Crystal & Space group & Case & Theory & Result \\
\hline
HfVO4 & R-3m & - & vdW-DF-cx & calculated band gap E$_g$ 0.00 eV \\
cubic CoPdSi & F-43m & - & PET-OMat-S (machine-learned potential) & mean atomic volume 13.9 Å³/atom \\
tetragonal WGeSi & I4mm & -1.2% axial strain in the [110] direction & PET-OMat-S (machine-learned potential) & mean atomic volume 14.4 Å³/atom \\
LaScAl2O6 & P4/mmm & - & SevenNet-l3i5 (machine-learned potential) & softest optical mode frequency at q = 0 (negative if unstable) -248.5 cm^-1 \\